At the HSE06 on r2SCAN geometries level, an O atom (neighbours Ga at 1.80 Å (which has 4 O), Zn at 1.86 Å (4 O), Zn at 1.94 Å (4 O); 2.52 Å from the defect) at an O vacancy (charge +2; the missing O was bonded to 1 In, 1 Ga and 1 Zn; nearest metals In at 1.7 Å, Zn at 2.1 Å, Zn at 3.0 Å, Ga at 3.1 Å and Ga at 3.4 Å) in InGaZnO4 with an amorphous structure (remark: such values missed their lab check; a learned potential made the glass; includes a lasting rearrangement of the glass) shows a ¹⁷O QCC (C_Q) of 5.00 MHz and an EFG tensor asymmetry of 0.17.